When the gas-phase ion-pair formation e⁻ + TeCl(NMe2) → TeCl⁻ + NMe2⁺ + e⁻ is calculated with B2GP-PLYP-D3(BJ)//ωB97X-D3(BJ) (remark: not checked against measurements; a ground state's spin is unsure; the ion is taken intact, though it has a lower isomer), the thermochemical threshold energy at 0 K is 8.55 eV.
We ran B2GP-PLYP-D3(BJ)//ωB97X-D3(BJ) on the gas-phase dissociative ionization e⁻ + chd → C6H7⁺ (SMILES [CH]1C=CC=CC1) + H + 2 e⁻ (parent molecule: 1,3-cyclohexadiene) (remark: this method's mean absolute error is over its lab check's limit) and found that its thermochemical threshold energy at 0 K is 9.72 eV.